DFT (LDA) run on HfNbS₄ (P2/m), 2D form, 2 layers finished: work function Φ = 5.64 eV
MEAM (force field) run on bcc Fe (Im-3m), (111) surface, 4.9 Å film finished: specific surface energy = 2.54 J m⁻² [observed: Fe (α (bcc), Im-3m): mean surface energy 2.2 J/m²]
DFT-PBEsol run on 4H-Ge, (0001) surface, 19.7 Å film, hydrogen-capped finished: ionization potential (IP) = 4.23 eV
DFT-PBE run on LiSbSn₂O₆ (R3), neutral tin vacancy (site 1 of 2), 30-atom cell finished: mean outward displacement of first-shell atoms from the defect site = 0.221 Å, max. displacement of host atoms = 2.935 Å
MACE-MPA-0 (machine-learned potential) run on Fe₃NiB₂ (Fmm2), (110) surface, 5.4 Å film finished: specific surface energy = 2.65 J m⁻²
DFT-PBEsol run on Sn₂Pb₂Se₃S (I4/mmm) (remark: doubtful: the cell and its end members may not have kept one structure) finished: mixing energy relative to SnPbSe₂ and SnPbS₂ in the P4/mmm structure = 4.308 meV per atom
HSE03 run on ilmenite-type NiTiO₃, (0001) surface, 9.2 Å film finished: calculated bandgap energy = 3.39 eV
DFT (LDA) run on beta′-AgCd, (110) surface, 11.7 Å film finished: average DOS within approximately ±0.2 eV of the Fermi level = 0.372 states/eV per atom
DFT-r2SCAN run on α-CaH₂, (010) surface, 5.4 Å film finished: specific surface energy = 0.75 J m⁻²
PET-OMAD-S (machine-learned potential) run on TiNbGe₄ (F222) finished: volume = 15.7 A^3/atom
RPBE run on CsTiI₃ (Pm3̄m) (remark: doubtful: it includes the strain energy of another functional's geometry) finished: ΔH_f = -0.90 eV atom⁻¹
DFT-PBE run on HfTi3O8 (P-4m2), Nb substituting for Ti (site 2 of 2), 8.33% Nb finished: lattice parameter a = 3.869 Å, c lattice constant = 9.929 Å, mean dopant-site bond length (CN = 6) = 1.993 Å, change in average atomic volume = 0.864 %